Computed values

We ran DFT-PBEsol on diffusion of the pair of substitutional S and a vacancy on Si sites along the (114)[1-10] symmetric tilt grain boundary in C11b WSi2 (remark: not checked against measurements) and found that its point-defect segregation energy from bulk WSi2 (negative if exothermic) is -2.59 eV.
We ran DFT-PBEsol on diffusion of the Si vacancy along the coincidence interface of tetragonal WSi2(110) with Ti-terminated TiN(111) (matched at 4:9 surface cells, rotated by 0.2°, TiN strained by 1.2% and 0.4%) (remark: the same calculation in r2SCAN missed its lab check; an idealized interface) and found that its point-defect segregation energy from bulk WSi2 (negative if exothermic) is -0.96 eV.